{"compound": "LaMoN3", "space_group": "C2/c", "method": "r2SCAN with the gap of HSE06, with independent particles", "highest principal long-wave refractive index": 2.79, "energy of the single oscillator that stands for its dispersion [eV]": 5.4}
{"compound": "ScInTe3", "space_group": "R3m", "system": "gap: own", "method": "r2SCAN, with independent particles", "highest principal long-wave refractive index": 3.22, "energy of the single oscillator that stands for its dispersion [eV]": 3.0}
{"compound": "K2Ca2Ge2O7", "space_group": "No. 162", "method": "r2SCAN with the gap of HSE06, with independent particles", "highest principal long-wave refractive index": 1.72, "energy of the single oscillator that stands for its dispersion [eV]": 11.2}
{"compound": "Li2CaGeO4 (lithium calcium germanate)", "space_group": "No. 121", "method": "r2SCAN with the gap of HSE06, with independent particles", "highest principal long-wave refractive index": 1.74, "energy of the single oscillator that stands for its dispersion [eV]": 11.2}
{"compound": "Pb3TiO5", "space_group": "No. 4", "method": "r2SCAN+rVV10 with the gap of HSE06, with independent particles", "highest principal long-wave refractive index": 2.31, "energy of the single oscillator that stands for its dispersion [eV]": 6.7}
{"compound": "Ra4ZrTi3O12", "space_group": "No. 107", "method": "r2SCAN with the gap of HSE06, with independent particles", "highest principal long-wave refractive index": 2.18, "energy of the single oscillator that stands for its dispersion [eV]": 7.9}
{"compound": "Li4TaNb3O12", "space_group": "No. 146", "method": "r2SCAN with the gap of HSE06, with independent particles", "highest principal long-wave refractive index": 2.17, "energy of the single oscillator that stands for its dispersion [eV]": 8.1}
{"compound": "CaPbTe2", "space_group": "No. 141", "method": "r2SCAN+rVV10 with the gap of HSE06, with independent particles", "highest principal long-wave refractive index": 3.56, "energy of the single oscillator that stands for its dispersion [eV]": 3.0}